Calculated properties

When SnFe8(001) surface (I4/mmm, tetragonal) (7.1 Å thin film) is calculated with hybrid DFT (HSE06) (remark: doubtful: it includes the strain energy of another functional's geometry), the surface energy σ is -0.16 J/m².

We ran DFT (r2SCAN) on NiIr3 (P4/mmm, tetragonal) and found that its a-axis length is 2.704 Å and its lattice parameter c is 7.283 Å.